Computed values

Formula & Case & Method & net spin moment [μ_B/atom] \\
\hline
scheelite-type KO$_{4}$Ru & (001) facet, d$_{slab}$ = 12.6 Å & DFT (r2SCAN) & 0.17 \\